Within r²SCAN + SOC, TlClO$_{3}$ [R3m] is found to have a band gap E$_{g}$ including spin-orbit coupling (r2SCAN) of 4.59 eV.
Within r²SCAN, K5AmO6 [C2/m] is found to have an effective valence band density of states (300 K) of 4.5e+20 per cm³, a separation of the two highest valence bands in the VBM spin channel of 0.83 eV and an energy distance to the opposite-spin VBM of 1.02 eV.